Computed values

PBEsol predicts that a neutral P vacancy (next to 2 P and 2 Ta) in TaP4 in C2/c (30-atom cell, Ta-rich) has an E$_{form}$ of 2.6 eV. PET-MAD-S 1.6 (machine-learned potential) gives a neutral Si vacancy defect (Vac$_{\mathrm{Si}}$) in HfZr$_{3}$Si$_{4}$S$_{4}$ in I4mm (pure-element reservoirs, 24-atom supercell) an E$_{form}$ of 1.9 eV.